DFT results

Calculations on Na<sub>3</sub>Y<sub>2</sub>PuTe<sub>6</sub> (C2/m, No. 12) with HSE06 yield a calculated E<sub>g</sub> (direct) of 1.98 eV.